Calculated properties

formula	system	method	remark	result
a-Hf2Si2O5N2	reaction Hf-O + H2 → Hf-H + H-O of one molecule with one Hf-O bond, at one 2.17 Å bond picked as typical, with the attacked Hf bonded to 6 O and 1 N, and the leaving O to 1 Si and 2 Hf at angles of 98° and 121° to the bond, at the transition state	r2SCAN+rVV10	a learned potential made the glass; other bonds change too; the attacked bond doesn't fully break	imaginary-mode wavenumber with the rest of the host held rigid 542 cm^-1; distance between the attacked Hf and the leaving O 2.32 angstrom; distance of the molecule's attacking hydrogen atom from the attacked hafnium atom 2.15 angstrom; distance of the transferred hydrogen from the incoming molecule's attacking hydrogen 1.27 angstrom; distance of the transferred hydrogen atom from the leaving oxygen atom 1.09 angstrom
OSG (SiCOH) with one methyl group per three Si atoms (modeled as Si30C10O55H30)	reaction Si-CH3 + CH3OH → Si-OCH3 + CH4 of one molecule with one Si-CH3 bond, at one 1.83 Å bond picked for a low transition state, with the attacked Si bonded to 3 O and 1 C, and the leaving C to 3 H and 1 Si at angles of 108°, 112° and 113° to the bond, at the transition state	r2SCAN+rVV10	the glass is a bond-switching model	imaginary-mode wavenumber with the rest of the host held rigid 1151 cm^-1; distance between the attacked Si and the leaving C 2.15 angstrom; Si(attacked)–O(molecule) distance 1.77 angstrom; distance d(O–H) between the molecule's O and the H being transferred 1.13 angstrom; distance of the transferred hydrogen atom from the leaving carbon atom 1.46 angstrom